DFT results

r²SCAN gives CuPdAu₁₀ [C2/m, monoclinic] a DOS near E_F (about ±0.4 eV) of 0.304 states/eV per atom. r2SCAN+rVV10 gives SnGeSTe [Pm, monoclinic] a hole effective mass (harmonic mean over directions) of 0.265 m₀. r²SCAN gives Co incorporated on the Ni sublattice in CdNiC₂O₆ [R3̄, rhombohedral] (substitution level 1/7) a net spin magnetic moment per cell of 15 Bohr magnetons and a largest on-site spin moment of 2.663 Bohr magnetons. SevenNet-l3i5 (machine-learned potential) predicts that RuCo₂Ni [P6̄m2, hexagonal] has a mean atomic volume of 12 Å³ per atom. PET-MAD-S 1.6 (machine-learned potential) predicts that Ag₂ZrCl₆(0001) [R3̄, rhombohedral] (slab thickness = 5.8 Å) has a surface formation energy of 0.0 J m-2. MS0 gives a neutral Te-site vacancy in ordered ScTe₀.₅Se₀.₅ [P6̄m2, hexagonal] (36-atom simulation cell, with respect to the elemental phases) (remark: doubtful: it includes the strain energy of another functional's geometry) a formation enthalpy of 3.6 eV. r²SCAN gives FeCoTe₄ [P2/m, monoclinic] (remark: doubtful: it includes the strain energy of another functional's geometry) an E_form of -0.1 eV atom⁻¹. HSE gives a free-standing 2D crystal of SiS₂ an ionization energy of 7.1 eV. GGA-PBEsol gives a neutral K-site vacancy (site 1 of 2) in K₂YSbS₄ [P2/m, monoclinic] (supercell size: 32 atoms) a calculated largest energy gap near the Fermi level of 1.561 eV and a calculated ε(lowest unoccupied) − ε(highest occupied) of 0.000 eV. LDA gives Bi substituting for Mo (site 2 of 3) in Mo3S5Se [P3m1] (1 in 12) (remark: doubtful: it includes the strain energy of another functional's geometry) an energy of substitution of 6.9 eV. HSE predicts that a neutral Ga-site vacancy (site 1 of 6) in InGa₆AlSb₈ [P1, triclinic] (supercell size: 32 atoms) has a calculated largest energy gap near the Fermi level of 0.238 eV and a calculated ε(lowest unoccupied) − ε(highest occupied) of 0.000 eV. MACE-MPA-0 (machine-learned potential) predicts that a neutral Sb self-interstitial in HfZr₃Sb₂As₂ [P3m1, trigonal] (32-atom simulation cell, with respect to the elemental phases) has a formation enthalpy of 3.5 eV.